First-principles data

[optPBE-vdW] Mo4Rh3Pt (Cmm2, orthorhombic): cell volume per atom = 15.0 Å^3/atom
[DFT-PBEsol] rhombohedral lithium niobate (R3c, rhombohedral), (0001) in-plane biaxial strain of -1%: static ε_r = 36.8 [lab value: unstrained LiNbO3 (R3c): static permittivity = 28 (single crystal, along polar axis)]
[r2SCAN+D3(BJ)] ZrS3 (P21/m), +2% uniaxial strain along [100]: ΔE vs. the undeformed cell = 2.544 meV/atom, uniaxial stress (+ tensile, − compressive) = 1.901 GPa
[HSE06+BSE] CsKSe (F-43m), on the lattice of CsKS: exciton binding energy (lowest direct state) = 0.700 eV, energy of the first bright exciton = 2.884 eV, 589 nm refractive index with excitonic contributions included = 2.234
[PET-OMat-S (machine-learned potential)] FeCoSn2Si2 (C2, monoclinic): bulk elastic modulus = 124 GPa
[HISS] Sn2CdO2Cl2 (C2/m): calculated bandgap energy = 3.26 eV
[DFT-PBEsol] B2NP (I-42d, tetragonal), (001) in-plane biaxial strain of -2.4%: ΔE vs. the undeformed cell = 17.55 meV/atom, mean biaxial stress (tension positive) = -14.17 GPa
[DFT-PBEsol] baddeleyite-type lutetium oxyfluoride: cell volume per atom = 13.2 Å^3/atom
[DFT-r2SCAN] LaYCN2O2 (P3m1): lowest optical-branch frequency at the BZ center (negative for an imaginary mode) = 104.5 cm-1
[DFT-PBEsol] PtAg5 (P2/m): DOS within ~0.4 eV of E_F = 0.278 states/eV per atom, max. Γ phonon freq. (computed cell) = 189.7 cm-1
[DFT-r2SCAN] Ag3AuTeSe (R3, rhombohedral), ε_biax = +1.6% in the (0001) plane, all other strains zero: ΔE vs. the undeformed cell = 3.210 meV/atom, mean biaxial stress (tension positive) = 1.296 GPa
[DFT-PBEsol] ZnIn4P4S (R3m, rhombohedral): cell volume per atom = 24.3 Å^3/atom
[OFR2] NaCl-type tin arsenide: DOS within ~0.4 eV of E_F = 0.361 states/eV per atom
[PET-OMat-S (machine-learned potential)] Li2PbGeSe2S2 (Fmm2): max. Γ phonon freq. (computed cell) = 363.3 cm-1, excess enthalpy over a mechanical mixture of I-42m Li2PbGeSe4 and I-42m Li2PbGeS4 = 5.683 meV/atom
[DFT-HSE06] CdRh2O4 spinel, using the ZnRh2O4 cell parameters: calculated direct gap E_g,dir = 2.947 eV
[DFT-HSE06] Ta4N3 (I4/mmm), +2.4% uniaxial strain along [001]: calculated bandgap energy = 0.00 eV